DFT results

Task: estimate the DD-r²SCAN + one-dimensional multiphonon theory with HSE06 coupling result for an interstitial rhodium atom in hexagonal GaN (M_tot = 0 μ_B at q = +3, M_tot = 1 μ_B at q = +2) (remark: from an extrapolated curve; other routes probably dominate; depends on where the coupling is taken; such values missed their lab check badly, and real capture can be far faster).
Answer: direct multiphonon electron capture cross-section at 300 K, charge state +3 1.6e-23 cm²

Q: What does HSE06 + one-dimensional multiphonon theory give for hafnium-site palladium in m-HfO2 (M_tot = 0 μ_B at q = 0, M_tot = 1 μ_B at q = -1) (remark: from an extrapolated curve; such values missed their lab check badly, and real capture can be far faster)?
A: The direct multiphonon electron capture cross-section at 300 K, charge state 0 is 1.1e-23 cm², the direct multiphonon electron capture cross-section at 150 K, charge state 0 is 1.2e-24 cm², the direct multiphonon electron capture cross-section at 450 K, charge state 0 is 1.5e-22 cm², the nonradiative electron capture coefficient at 300 K, direct multiphonon emission, for a center initially in charge state 0 is 1e-16 cm³/s and the activation energy of the electron capture cross-section near 300 K, charge state 0 is 0.14 eV.

Task: estimate the HISS + one-dimensional multiphonon theory with HSE06 coupling result for the fluorine–hydrogen complex (F_i–H_i) in monoclinic InGaZnO4 [P2/m] (cation-ordered cell, M = 1 μB at charge +1, M = 0 μB at charge 0) (remark: the same atoms are lower as another defect; other routes probably dominate; such values missed their lab check badly, and real capture can be far faster).
Answer: direct multiphonon electron capture cross-section at 300 K, charge state +1 8.9e-20 cm² and direct multiphonon hole capture cross-section at 300 K, charge state 0 1e-16 cm²

Q: What does HISS + one-dimensional multiphonon theory with HSE06 coupling give for silicon-site rhodium in beta-Si3N4 (M_tot = 0 μ_B at q = +1, M_tot = 1 μ_B at q = 0) (remark: depends on where the coupling is taken; such values missed their lab check badly, and real capture can be far faster)?
A: The direct multiphonon hole capture cross-section at 300 K, charge state 0 is 2e-16 cm².

Task: estimate the DD-r²SCAN + one-dimensional multiphonon theory with HSE06 coupling result for silicon-site manganese in 4H-SiC (at a cubic (k) Si lattice site, total spin moment 3 μB in the 0 charge state and 4 μB in the -1 charge state) (remark: from an extrapolated curve; other routes probably dominate; such values missed their lab check badly, and real capture can be far faster).
Answer: direct multiphonon electron capture cross-section at 300 K, charge state 0 1.4e-22 cm² and direct multiphonon hole capture cross-section at 300 K, charge state -1 2.2e-20 cm²

Task: estimate the DD-r²SCAN + one-dimensional multiphonon theory with HSE06 coupling result for Bi on Si's site in diamond cubic Si [Fd-3m] (net spin 0 μB at charge +1 and 1 μB at charge 0) (remark: depends on the cell's size; from an extrapolated curve; such values missed their lab check badly, and real capture can be far faster).
Answer: direct multiphonon electron capture cross-section at 300 K, charge state +1 1.6e-14 cm²

Task: estimate the DD-r²SCAN + one-dimensional multiphonon theory with HSE06 coupling result for zirconium-site osmium in baddeleyite (ZrO2) (M_tot = 1 μ_B at q = -1, M_tot = 0 μ_B at q = -2) (remark: the carrier changes its orbital on the way; such values missed their lab check badly, and real capture can be far faster).
Answer: direct multiphonon electron capture cross-section at 300 K, charge state -1 1.4e-16 cm²

Q: What does HSE06 + one-dimensional multiphonon theory give for gallium-site titanium in cubic GaAs (M_tot = 0 μ_B at q = +1, M_tot = 1 μ_B at q = 0) (remark: other routes probably dominate; such values missed their lab check badly, and real capture can be far faster)?
A: The direct multiphonon hole capture cross-section at 300 K, charge state 0 is 1e-19 cm², the direct multiphonon hole capture cross-section at 150 K, charge state 0 is 7.1e-20 cm², the direct multiphonon hole capture cross-section at 450 K, charge state 0 is 1.2e-19 cm², the Cp (300 K, direct multiphonon capture, defect charge q = 0 before capture) is 1.6e-12 cm³/s and the thermal activation energy of σp near 300 K, hole capture by the defect in charge state 0 is 0.01 eV.